Simulation summary

HSE06 hybrid DFT run on Al2In3AsSb4 in R3m, on the lattice of In3Ga2AsSb4 finished: calculated minimum direct energy gap = 0.271 eV
TASK run on V in Im-3m, +1.5% uniaxial strain along [111], other dimensions held finished: in-plane ρ0 × λ (⊥ c) = 3.629 10⁻¹⁶ Ω m², c-axis resistivity scaling figure of merit (ρ0λ) = 3.503 10⁻¹⁶ Ω m²
HSE12s run on AuPdCa2 in Fm-3m finished: average DOS within approximately ±0.2 eV of the Fermi level = 0.326 states/eV per atom, avg. Fermi velocity vF = 9.134 10⁵ m/s
DFT (PBEsol) run on AlGaCdSTeSe2 in P1 finished: me* = 0.17 m_e
HISS run on CoB in Pnma, -1.6% biaxial strain in the (001) plane (remark: without LO-TO splitting) finished: maximum zone-center phonon frequency (no LO-TO splitting) = 783 1/cm
DFT (PBEsol) run on CrNiIrPt in Pmmm finished: bulk modulus = 272 GPa
r2SCAN meta-GGA run on RuCo2Ni2 in R-3m, -0.8% biaxial strain in the (0001) plane finished: frequency of the lowest Γ-point optical mode (negative values denote imaginary frequencies) = 81.98 1/cm
DFT (PBEsol) run on Cd3SSe2 in C2/m finished: average DOS within approximately ±0.4 eV of the Fermi level = 0.244 states/eV per atom
DFT-LDA run on Sc2CuAgSe4 in Cm, at 6 GPa finished: calculated minimum direct energy gap = 0.608 eV
GFN1-xTB (tight binding) run on ZrMoS4 in Pmmn, +3.6% uniaxial strain along [100] (remark: doubtful: it relaxed to a cell whose proportions differ from the given one's by over 8%; without LO-TO splitting) finished: maximum zone-center phonon frequency (no LO-TO splitting) = 333 1/cm
rev-vdW-DF2 run on YRh2PtB in P4/mmm finished: average DOS within approximately ±0.2 eV of the Fermi level = 0.063 states/eV per atom, G_Hill = 80.54 GPa, polycrystalline Young's modulus (Hill) = 212.3 GPa, single-crystal elastic constant C11 = 328.2 GPa, single-crystal elastic constant C12 = 131.7 GPa, single-crystal elastic constant C13 = 114.7 GPa
r2SCAN meta-GGA run on Al4CdAs4S in R3m finished: frequency of the lowest Γ-point optical mode (negative values denote imaginary frequencies) = 41.70 1/cm, mean phonon thermal conductivity κph at a temperature of 300 K = 19.69 W/mK, lattice thermal conductivity perpendicular to the c axis at 300 K = 25.65 W/mK, mean κ_lat of the monoisotopic crystal at T = 300 K = 19.94 W/mK
DFT-LDA run on In2AuPd in P4/mmm, on the lattice of PdNiIn2 finished: average DOS within approximately ±0.2 eV of the Fermi level = 0.232 states/eV per atom, avg. Fermi velocity vF = 11.49 10⁵ m/s
r2SCAN+D3(BJ)-ATM run on SrCuAl2Si in C2 finished: average DOS within approximately ±0.4 eV of the Fermi level = 0.217 states/eV per atom
r2SCAN meta-GGA run on LaCuGa2Al in Imm2 finished: formation energy = -0.6 eV atom⁻¹
r2SCAN+rVV10 run on Ga2CrO4 in P-3m1 finished: formation energy = -2.0 eV atom⁻¹